Simulation summary

| formula | theory | remark | result |
|---|---|---|---|
| a-Pr0.6Sc0.4O1.5/4H-SiC stack | r²SCAN with hybrid band edges | a learned potential made the glass; 4f levels left out | valence-edge offset (barrier for holes from the semiconductor into the insulator) 2.016 eV |
| Im-3m Nb(110) on P-6c2 BaTiSi3O9(0001) | r²SCAN+rVV10 | - | minimum distance across the interface d_min 2.12 Å; interface dipole potential -0.21 eV |
| aluminum arsenide (001) covered by ScNi2 | DFT-r2SCAN | - | interfacial energy per unit area (γ_int) 0.40 J m-2 |
| bilayer with MoxW1−xTe2 (x = 0.25) on top of In2Se3-oct | r²SCAN+rVV10 | unreliable, as it has next to no gap | binding energy between the layers 15.75 meV/Å^2; interlayer distance 3.635 Å; interface dipole energy -0.336 eV |